Computed values

* Ba2GeBi5 in I4mm, neutral Bi vacancy (12-fold site), 32-atom cell, from the pure elements: PBEsol energy of formation 0.48 eV